{"formula": "Ag1 Ca1 Ga1 Te3", "sg": "Cm, No. 8", "xc": "HSE06", "remark": "doubtful", "hole mass (harmonic mean over directions) [m_e]": 0.524}